| formula | symmetry | case | theory | remark | quadrupole coupling eQVzz/h of ²⁷Al [MHz] | net spin on the atom (in its Voronoi cell) [electrons] |
|---|---|---|---|---|---|---|
| α-alumina | R-3c | V_Al-Zn_Al associate, charge -1, spin 3/2, about C1 symmetry, nucleus: Al with 6 O at 1.82 to 2.00 Å, 3.71 Å from the atom with the most spin, mean of 2 alike | DD-PBE0 on HSE06 geometries | the ground state is unsure | 3.38 | -0.007 |
| wurtzite aluminum nitride | P63mc | Ir_Al defect, charge +1, spin 1/2, about C1 symmetry, nucleus: Al with 4 N at 1.88 to 1.92 Å, 3.23 Å from the atom with the most spin | DD-PBE0 on HSE06 geometries | - | -2.24 | 0.004 |